Simulation summary

Q: What does r2SCAN+rVV10 give for the Te2SeO7 (010) surface (space group Pmn2_1)?
A: The surface energy σ is 0.35 J/m2.

Q: What does DFT-r2SCAN give for Al3Mn4Ti2 (space group I4/mmm)?
A: The maximum local magnetic moment is 3.28 Bohr magnetons, the Js is 0.00 T, the abs(P(EF)) is 0.00 % and the energy of the lowest non-ferromagnetic order relative to the ferromagnetic state is -69 meV per magnetic atom.

Task: estimate the r2SCAN+rVV10 result for BaPd2Zn2 (space group Fddd).
Answer: E_f -0.52 eV per atom

Task: estimate the PBEsol, at the ground state's structure result for Gd2SCl4 (space group C2/c).
Answer: estimated depth of the Ce³⁺ 5d level below the conduction band edge 0.78 eV